First-principles data

We ran r2SCAN meta-GGA on the (110) Al2Pd3 surface [I4/mmm] (slab thickness = 6.5 Å) (remark: doubtful) and found that its mean density of states in a window of roughly ±0.2 eV centred on EF is 0.491 states/eV per atom.
We ran DFT (PBEsol) on the (010) surface of TaNbAsP [Imm2] (10.2 Å film) and found that its mean density of states in a window of roughly ±0.2 eV centred on EF is 0.561 states/eV per atom.
We ran r2SCAN meta-GGA on the (11-20) VTaC2 surface [R-3m] (slab thickness = 6.2 Å) and found that its mean density of states in a window of roughly ±0.2 eV centred on EF is 0.522 states/eV per atom.
When the (11-20) hexagonal NiTe surface (slab thickness = 4.0 Å) is calculated with DFT (PBEsol), the mean density of states in a window of roughly ±0.2 eV centred on EF is 1.183 states/eV per atom.
We ran DFT (PBEsol) on AgO [P42/mmc] and found that its mean density of states in a window of roughly ±0.2 eV centred on EF is 0.439 states/eV per atom and its average Fermi velocity is 3.613 10⁵ m/s.
We ran PBE+D3(BJ) on ZrSeTe [P3m1] and found that its mean density of states in a window of roughly ±0.2 eV centred on EF is 0.258 states/eV per atom and its average Fermi velocity is 4.264 10⁵ m/s.
We ran DFT (PBEsol) on the (110) AlCu surface [P4/mmm] (slab thickness = 5.9 Å) and found that its mean density of states in a window of roughly ±0.2 eV centred on EF is 0.362 states/eV per atom.
We ran vdW-DF-cx on the (001) orthorhombic RhGe surface (slab thickness = 13.0 Å) and found that its mean density of states in a window of roughly ±0.2 eV centred on EF is 0.446 states/eV per atom.